HSE06 gives Sr3MgFe2O9 (space group #164) ((0001) plane strained biaxially by -4.5%, remaining dimensions unchanged) a net magnetic moment μ of 0.00 μB/atom.